Crystal; Space group; Functional; Result
KGd(CO₃)F₂; Fddd; r²SCAN; "density 4.59 g/cm³; energy above the convex hull of competing phases -7 meV atom⁻¹; energy of cohesion 5.78 eV atom⁻¹"
Ta₃Mo₂ (112̄0); R3̄m; r²SCAN; surface energy σ 2.87 J/m2